crystal & method & Mn-I distance (new bond in the first product) [Å] & Mn-I Mayer bond order (new bond in the first product) & Hirshfeld charge on the Mn in the first product [e] & H-C distance (new bond in the second product) [Å] & H-C Mayer bond order (new bond in the second product) \\
\hline
the gas-phase protolysis MnCp2 + HI → MnCpI + CpH & ωB97X-D3(BJ) & 2.52 & 1.06 & 0.36 & 1.11 & 0.92 \\